At the r2SCAN+rVV10 level, the etch step *Cu + *Br → CuBr(g) (the Cu is an adatom, and takes Br from the terrace) on Cu(100) with 1.0 Br per nm² on its terrace (1.01 nm² cell) shows a Cu-Br separation at the saddle point (bond formed in the reaction) of 2.99 angstrom, a Cu–Br separation at the saddle point (shortest of 3 bonds broken in the reaction) of 2.47 angstrom, a Cu–Br separation at the saddle point (longest of 3 bonds broken in the reaction) of 3.33 angstrom and a lower bound on ν‡, the imaginary frequency at the saddle point of 42 1/cm.